Q: What does r²SCAN give for SnAg3Ba4 in Pmm2?
A: The tin electric field gradient (V_zz) is -12.8 ×10²¹ V/m² and the Sn-site field-gradient asymmetry parameter is 0.20.